We ran r2SCAN+rVV10 on RuO4 adsorbed on a full inhibitor layer of pivalic acid (bound by tBuCOOH → C5H9O2* + ½ H2; 3.4 per nm²), less one molecule per cell, on bare Cu(111) slab (cell footprint 1.48 nm²) (remark: the inhibitors move aside, over an unknown barrier) and found that its minimum O(molecule)–Cu(surface) distance is 1.96 Å, its vertical position of the precursor's Ru atom relative to the topmost non-hydrogen atom of the unperturbed layer, positive above is -2.4 Å and its Bader charge of the adsorbate is -2.01 e.
We ran rev-vdW-DF2//r2SCAN+rVV10 on the etch step (*Si)3SiBr + HF(g) → (*Si)2SiBrF + *SiH (HF breaking the Si-Si back bond) on Si(111), with one H on each top Si atom (1.15 nm² cell) (remark: r2SCAN+rVV10 missed its lab check on barriers; other bonds change too) and found that its E$_{act}$ (adsorbed reactants → TS) is 1.94 eV, its saddle-point energy relative to the separated-reactant asymptote is 1.72 eV and its reverse barrier is 1.80 eV.
When the gas-phase DI process e⁻ + Pd(OAc)$_2$ → 2e⁻ + Pd(OAc)⁺ + OAc is calculated with ωB97M-V//ωB97X-D3(BJ) (remark: not checked against measurements), the thermochemical reaction threshold ΔE(0 K) is 12.01 eV.
We ran r2SCAN+rVV10 on a shorted capacitor of polar (Pca21) HfO2 (001) between O-ended IrO2(100) electrodes (8 cation planes thick, rutile IrO2 strained to fit the film, abrupt single-domain model, polarization counted from cubic fluorite, at the interface that the polarization points toward) (remark: not checked against measurements; the electrode is strained by up to 5.1%; the film became distorted at an interface; the film reconstructed here) and found that its interfacial separation (outermost film cations to first electrode plane) is 1.53 Å, its first-layer buckling of the electrode is 0.55 Å, its Q$_{Bader}$/A of the electrode's nearer half is -2.19 e/nm², its average net charge on the film's outermost oxygen atoms from Bader analysis is -1.13 e and its height of the film's outermost O atom relative to its last cation plane is 1.28 Å.
When tris(acetylacetonato)ruthenium adsorbed on a full inhibitor layer of (dimethylamino)trimethylsilane (bound by SiMe3(NMe2) + H* → SiC3H9* + C2H7N; 0.7 per nm²) on model SiOCH: methylated a-SiO$_2$, 2.8 Si-CH$_3$ nm⁻², 1.4 OH nm⁻² (in-plane cell area 1.45 nm², pressure of the gas 10 Pa) is calculated with transition-state theory on rev-vdW-DF2//r2SCAN+rVV10 (remark: not checked against measurements; crowded by its periodic images; one patch of a glass that a learned potential made; the slab may have a lower form; with estimated vibrations), the log10 of the equilibrium fractional coverage by the intact molecule at 250 °C, ignoring reactions is -6.3.
We ran rev-vdW-DF2 on Ag_4 cluster on the clean m-HfO$_2$($\bar{1}$11) surface (most stable structure located, not reacted with the substrate) (remark: the same calculation in r2SCAN+rVV10 missed its lab check) and found that its energy gain per atom on clustering of isolated adatoms (positive if clustering is favourable) is 1.01 eV, its detachment energy of one atom to an isolated adatom is 1.60 eV, its formation energy per atom with respect to bulk metal is 1.06 eV, its E$_b$ = (E$_{slab}$ + n E$_{atom}$ − E$_{cluster}$/slab)/n is 1.70 eV and its energy to split into supported clusters of 2 and 2 atoms is 0.47 eV.
When gaseous ZnCl2(PH3) (name: dichloro(phosphine)zinc) is calculated with B2GP-PLYP-D3(BJ)//ωB97X-D3(BJ) (remark: not checked against measurements; DFT may falsely share the charge between the ion's pieces), the IE_ad (cation made up of loosely associated fragments) is 9.52 eV.
When HfCl$_4$* → HfCl$_3$* + Cl* on Si-terminated HfSi(210) (b < c < a) is calculated with RPBE//rev-vdW-DF2, the forward activation barrier from the adsorbed reactant is 0.44 eV and the TS energy vs. gas-phase reactant is -0.65 eV.
When HCN(ads) → CH(ads) + N(ads) on Si-terminated CoSi$_2$(111) is calculated with RPBE//rev-vdW-DF2, the forward activation barrier from the adsorbed reactant is 1.98 eV and the TS energy vs. gas-phase reactant is 1.27 eV.
When the reaction HF* → F* + H* on Si-terminated tetragonal MoSi2(112) precovered with 14.5 F per nm² (1.24 nm² cell) is calculated with rev-vdW-DF2 (remark: this method missed its lab check on clean surfaces' barriers; the layer has a lower arrangement that the search missed; the surface itself rearranges; the layer rearranges into a higher form than its reference, and a lower one may exist; may include a further rebuilding of the surface), the TS energy vs. gas-phase reactant is 0.64 eV and the difference in gas-referenced transition-state energy between the covered and clean surfaces (covered − clean) is 0.56 eV.
When 6-atom indium cluster on the (110) surface of tantalum (most stable structure located, not reacted with the substrate) is calculated with RPBE (remark: the same calculation in r2SCAN+rVV10 missed its lab check; a larger cell may hold a lower, longer shape), the energy gain per atom on clustering of isolated adatoms (positive if clustering is favourable) is 0.18 eV, the detachment energy of one atom to an isolated adatom is 0.24 eV, the E$_b$ = (E$_{slab}$ + n E$_{atom}$ − E$_{cluster}$/slab)/n is 2.59 eV, the energy to split into supported clusters of 4 and 2 atoms is 0.40 eV and the energy to split into supported clusters of 3 and 3 atoms is 0.33 eV.
We ran HSE06 on r2SCAN geometries on a Ga atom (bonded to 4 O; 3.67 Å from the defect) at interstitial H (charge +1; as a hydroxyl; nearest metals Zn at 2.4 Å, Ga at 2.4 Å, In at 2.7 Å, Zn at 3.1 Å and In at 3.1 Å) in amorphous In-Ga-Zn-O (In:Ga:Zn = 1:3:2) (remark: such values missed their lab check; a learned potential made the glass) and found that its ⁷¹Ga C_Q is 10.1 MHz.
We ran r2SCAN on Rh on Si's site in alpha-Si3N4 (space group P31c) (on the 6c site with 4 N neighbours at a mean 1.74 Å) (remark: this charge state isn't settled) and found that its Bader charge of the Rh atom in charge state +1 is 1.34 e, its Bader charge of the Rh atom in charge state 0 is 1.21 e, its Bader charge of the Rh atom in charge state -1 is 1.03 e, its Bader charge of the Rh atom in charge state -2 is 0.72 e, its Bader charge of the Rh atom in charge state -4 is -0.10 e and its Bader charge of the Rh atom in charge state -5 is -0.67 e.
When the reaction [C4H9S]* + MoCl5 → Cl* + [C4H9S]MoCl4* at a full inhibitor layer of butanethiol (bound by BuSH → C4H9S* + ½ H2; 5.9 per nm²) on bare Mo(110) slab (in-plane cell area 1.54 nm², pressure of the gas 10 Pa) is calculated with transition-state theory on r2SCAN+rVV10 (remark: not checked against measurements; each molecule is taken to wait as the bound ion; from a constrained structure, not a true saddle; the adsorbed precursor is ionized, so this holds only at about one per cell; the rate leaves out the wait in a deeper state, so may be far too fast; the top may be a constrained point on the way into the layer; with estimated vibrations), the log10 A (s⁻¹), reaction from the adsorbed state, 400 °C is 12.4 and the decadic logarithm of the rate coefficient in s⁻¹ for reaction out of the adsorbed state at 400 °C is -7.6.
We ran rev-vdW-DF2 on Ti(CH$_3$)Cl$_3$ adsorbate on the silicon-terminated (111) face of TiSi$_2$ in the C54 structure (remark: some starts fell apart, so it may be short-lived) and found that its largest Ti-Cl bond length inside the adsorbate is 2.41 Å.
When the reaction GeH4(g) + Cl* → GeH3* + HCl(g) (exchange with a surface group; the two bonds swap partners) at a surface Ge atom next to Ge on Si(001)-(2×1):Cl (cell cross-section 2.36 nm² parallel to the surface) is calculated with transition-state theory on HSE06-D3(BJ)//r2SCAN+rVV10 (remark: not checked against measurements), the log10 r (r in s⁻¹ per free site), from the gas phase at 1 Torr and 400 °C is -6.9, the log10 r (r in s⁻¹ per free site), from the gas phase at 1 Torr and 600 °C is -4.6, the log10 r (r in s⁻¹ per free site), from the gas phase at 1 Torr and 800 °C is -3.1 and the log10 r (r in s⁻¹ per free site), from the gas phase at 1 Torr and 1000 °C is -2.0.